Calculated properties

PrCo2Ge2 (No. 139); r2SCAN meta-GGA; root-mean-square displacement of praseodymium along the c axis at 298 K 0.082 Å; rms thermal displacement of Pr atoms normal to the c axis at 298 K 0.069 Å; root-mean-square displacement of cobalt along the c axis at 298 K 0.077 Å; rms thermal displacement of Co atoms normal to the c axis at 298 K 0.073 Å; root-mean-square displacement of germanium along the c axis at 298 K 0.079 Å; rms thermal displacement of Ge atoms normal to the c axis at 298 K 0.070 Å
CaTi5O11 (No. 62); r2SCAN meta-GGA; r.m.s. amplitude of vibration of oxygen parallel to the a axis at 298 K 0.079 Å; O rms displacement from equilibrium along b, ⟨u_b²⟩^(1/2), at 298 K 0.088 Å; root-mean-square displacement of oxygen along the c axis at 298 K 0.088 Å
DyCo(CN)6 (P63/mmc); r2SCAN meta-GGA; root-mean-square displacement of dysprosium along the c axis at 298 K 0.084 Å; rms thermal displacement of Dy atoms normal to the c axis at 298 K 0.086 Å; root-mean-square displacement of cobalt along the c axis at 298 K 0.081 Å; rms thermal displacement of Co atoms normal to the c axis at 298 K 0.090 Å; root-mean-square displacement of carbon along the c axis at 298 K 0.112 Å; rms thermal displacement of C atoms normal to the c axis at 298 K 0.127 Å
K6Na2MnW6O24·12H2O (No. 166); r2SCAN+U; root-mean-square displacement of potassium along the c axis at 298 K 0.134 Å; rms thermal displacement of K atoms normal to the c axis at 298 K 0.147 Å; root-mean-square displacement of sodium along the c axis at 298 K 0.157 Å; rms thermal displacement of Na atoms normal to the c axis at 298 K 0.134 Å; root-mean-square displacement of manganese along the c axis at 298 K 0.094 Å; rms thermal displacement of Mn atoms normal to the c axis at 298 K 0.089 Å